DFT results

Task: estimate the r2SCAN+rVV10//rev-vdW-DF2 result for the reaction Ti(Cp)* → Ti* + (Cp)* on Si-terminated C54-TiSi2(111) (remark: this method puts whole depositions too far uphill; the surface itself rearranges).
Answer: reaction energy (each species adsorbed separately) 1.98 eV

Q: What does harmonic transition-state theory on optB88-vdW//rev-vdW-DF2 give for the CCHC(C)O* fragmentation step giving CHC* + CCO* on an Ru(10-11) slab (remark: the same calculation in rev-vdW-DF2 missed its lab check on barriers)?
A: The log10 of the forward rate constant in s⁻¹ (200 °C) is 6.0, the log10 of the forward rate constant in s⁻¹ (300 °C) is 7.4, the log10 of the forward rate constant in s⁻¹ (400 °C) is 8.3 and the log10 of the backward rate constant in s⁻¹ (300 °C, per site at unit coverages) is 2.7.

Task: estimate the HSE06-D3//r2SCAN+rVV10 result for WF6 adsorbed on bare α-Al2O3(0001) (coverage 0.73 per nm², reacted: split into WF4 (on Al and O) and 2 × F (on Al), 2 W-F bonds opened) (remark: not checked against measurements; other products may be lower).
Answer: reactive adsorption energy from the gas (negative if exothermic) -3.69 eV

Q: What does RPBE//rev-vdW-DF2 give for the Al(CH3)3* fragmentation step giving Al(CH3)2* + CH3* on an Cu(111) slab (remark: only an estimate, as no saddle converged; the reactant is unbound in this method, so this means little)?
A: The activation barrier from the adsorbed reactant is 0.25 eV.

Task: estimate the CCSD(T)//ωB97X-D3(BJ) result for the gas-phase dissociative ionization e⁻ + MoCl(NMe2) → MoCl + NMe2⁺ + 2 e⁻ (remark: not checked against measurements; a ground state's spin is unsure; the ion is taken intact, though it has a lower isomer).
Answer: thermochemical threshold energy at 0 K 12.10 eV

Q: What does transition-state theory on r2SCAN+rVV10 give for the reaction Hf-O + H2 → Hf-H + H-O of one molecule with one Hf-O bond in non-crystalline HfSiO4 (reaction at one typical 2.24 Å bond, where the attacked Hf has 6 O ligands and the departing O binds 1 Si and 2 Hf at 104° and 127° to that bond) (remark: not checked against measurements; a learned potential made the glass; the search is unsure in glasses with a metal; the attacked bond doesn't fully break; no tunnelling or back reaction)?
A: The log10 of the rate constant in s⁻¹ (once the molecule is beside the bond, 400 °C) is -5.4, the log10 of the rate per bond in s⁻¹ (in equilibrium with the gas at 1 bar, 400 °C) is -9.9, the log10 of the rate constant in s⁻¹ (once the molecule is beside the bond, 900 °C) is 1.4 and the log10 of the rate per bond in s⁻¹ (in equilibrium with the gas at 1 bar, 900 °C) is -3.0.

Q: What does DFT (r2SCAN) give for a Na interstitial in gallium(III) arsenide (charge state +1)?
A: The on-site force constant of Na (in any direction) is 5.9 eV/Å².

Task: estimate the RPBE//r2SCAN+rVV10 result for the reaction Zr* + F* + CH4(g) → Zr(CH3)* + HF(g) at the added Zr atom (originally bonded to 6 F) on (100) surface of β-ZrF4 with one ZrF4 unit added (1.54 nm² slab cell) (remark: not checked against measurements).
Answer: reaction energy of the ligand's uptake 2.39 eV